Computed values

Q: What does RPBE//r2SCAN+rVV10 give for the reaction InI2* + F* → In vacancy + InFI2(g) at a top In atom (originally bonded to 6 F) on InF3(01-12) facet (1.17 nm² cell) (remark: not checked against measurements; a state may be metastable)?
A: The energy to desorb the etch product is 1.67 eV.

Q: What does HSE06-D3(BJ)//r2SCAN+rVV10 give for the reaction Mg(DME)* + 2 Cl* → Mg vacancy + MgCl2(DME)(g) (DME = 1,2-dimethoxyethane) at a top Mg atom (originally bonded to 5 Cl) on MgCl2(10-14) facet (1.56 nm² cell) (remark: not checked against measurements)?
A: The energy to desorb the etch product is 2.95 eV.

Q: What does ωB97M-V//r2SCAN+rVV10 give for the reaction Hf(hfac)* + 3 F* → Hf vacancy + HfF3(hfac)(g) at a top Hf atom (originally bonded to 6 F) on HfF4(100) facet (1.52 nm² cell) (remark: not checked against measurements)?
A: The energy to desorb the etch product is 4.38 eV.

Task: estimate the RPBE//r2SCAN+rVV10 result for the reaction Zr(CO)2* + 4 F* → Zr vacancy + ZrF4(CO)2(g) at a top Zr atom (originally bonded to 6 F) on β-ZrF4(100) (1.54 nm² cell) (remark: not checked against measurements).
Answer: energy to desorb the etch product 0.01 eV

Q: What does rev-vdW-DF2//r2SCAN+rVV10 give for the reaction ZrCl* + 3 F* → Zr vacancy + ZrF3Cl(g) at a top Zr atom (originally bonded to already come out onto the surface, 6.4 Å from its site, and has 6 F) on F-terminated m-ZrO2(-111) (18.0 F nm⁻²) (in a rebuilt form of the surface, 1.33 nm² cell) (remark: not checked against measurements; the surface has many rebuilt forms, and lower ones may exist; the surface is metastable, as it has a lower form)?
A: The energy to desorb the etch product is 1.98 eV.

Q: What does ωB97M-V//r2SCAN+rVV10 give for the reaction InH* + 2 F* → In vacancy + InHF2(g) at a top In atom (originally bonded to 3 O and 3 F) on fluorinated bixbyite In2O3(111), with 3.4 F per nm² (1.78 nm² cell) (remark: not checked against measurements; a state may be metastable)?
A: The energy to desorb the etch product is 5.04 eV.

Task: estimate the r2SCAN+rVV10 result for the reaction Zn(C2H5)2* → Zn vacancy + Zn(C2H5)2(g) at a top Zn atom (originally bonded to 4 F and 1 O) on fluorinated wz-ZnO(10-10), 11.9 F nm⁻² (1.34 nm² cell) (remark: not checked against measurements; a state may be metastable; the surface is metastable, as it has a lower form).
Answer: energy to desorb the etch product 1.40 eV

Q: What does rev-vdW-DF2//r2SCAN+rVV10 give for the reaction Ga(CH3)3* → Ga vacancy + Ga(CH3)3(g) at a top Ga atom (originally bonded to 5 F) on amorphous GaF3 (1.39 nm² cell) (remark: not checked against measurements; a state may be metastable; one site of one small amorphous model)?
A: The energy to desorb the etch product is 1.95 eV.

Q: What does r2SCAN+rVV10 give for the reaction Ni(CH3)2* → Ni(CH3)2(g) at the added Ni atom (originally bonded to 4 Cl) on NiCl2(10-14) surface with one added formula unit of NiCl2 (1.44 nm² cell) (remark: not checked against measurements; another spin state is close in energy)?
A: The energy to desorb the etch product is 1.95 eV.

Q: What does r2SCAN+rVV10 give for the reaction Ga(acnac)3* + 3 H* (on O) → Ga vacancy holding 3 H + Ga(acnac)3(g) (acnac = 4-iminopent-2-en-2-olate) at a top Ga atom (originally bonded to 3 O) on bare (010) surface of β-Ga2O3 (1.37 nm² cell) (remark: not checked against measurements; a state may be metastable; crowded by its periodic images; the surface is metastable, as it has a lower form)?
A: The energy to desorb the etch product is 3.53 eV.

Task: estimate the ωB97M-V//r2SCAN+rVV10 result for the reaction Hf(OCH3)4* + 4 H* (on O) → Hf vacancy holding 4 H + Hf(OCH3)4(g) at a top Hf atom (originally bonded to 5 O) on pristine amorphous HfO2 surface (1.19 nm² cell) (remark: not checked against measurements; a state may be metastable; one patch of a glass that a learned potential made).
Answer: energy to desorb the etch product 3.80 eV

Task: estimate the RPBE//r2SCAN+rVV10 result for the reaction Co(HCOO)* + Cl* → Co vacancy + CoCl(HCOO)(g) at a top Co atom (originally bonded to 5 Cl) on CoCl2(10-14) facet (1.49 nm² cell) (remark: not checked against measurements).
Answer: energy to desorb the etch product 0.74 eV

Task: estimate the RPBE//r2SCAN+rVV10 result for the reaction AlI* + 2 F* → Al vacancy + AlF2I(g) at a top Al atom (originally bonded to 3 F and 3 O) on fluorinated α-phase Al2O3(0001) with 10.2 F per square nanometre (in a rebuilt form of the surface, 1.37 nm² cell) (remark: not checked against measurements; the starting site has a lower form; the surface has many rebuilt forms, and lower ones may exist).
Answer: energy to desorb the etch product 2.55 eV

Task: estimate the r2SCAN+rVV10 result for the reaction Al(Me2amd)2* + F* → Al vacancy + AlF(Me2amd)2(g) (Me2amd = N,N'-dimethylacetamidinate) at a top Al atom (originally bonded to 5 F) on α-AlF3, (11-20) surface (1.39 nm² cell) (remark: not checked against measurements).
Answer: energy to desorb the etch product 5.80 eV

Task: estimate the r2SCAN+rVV10 result for the reaction Cu(HCOO)2* → Cu(HCOO)2(g) at the added Cu atom (originally bonded to 3 Cu) on adatom on Cu(111) (1.37 nm² cell) (remark: not checked against measurements; a state may be metastable).
Answer: energy to desorb the etch product 2.80 eV

Task: estimate the ωB97M-V//r2SCAN+rVV10 result for the reaction Sn(CH3)2* + 2 F* → Sn vacancy + SnF2(CH3)2(g) at a top Sn atom (originally bonded to 5 O and 1 F) on fluorinated rutile SnO2(110) surface with F coverage of 9.3 nm⁻² (1.29 nm² cell) (remark: not checked against measurements; a state may be metastable; sensitive to the slab's thickness).
Answer: energy to desorb the etch product 2.99 eV

Q: What does r2SCAN+rVV10 give for the reaction Hf(CO)2* + 4 F* → Hf vacancy + HfF4(CO)2(g) at a top Hf atom (originally bonded to already come out onto the surface, 6.3 Å from its site, and has 6 F) on F-terminated m-HfO2(-111) (18.3 F nm⁻²) (in a rebuilt form of the surface, 1.31 nm² cell) (remark: not checked against measurements; the surface has many rebuilt forms, and lower ones may exist; the surface is metastable, as it has a lower form)?
A: The energy to desorb the etch product is 3.08 eV.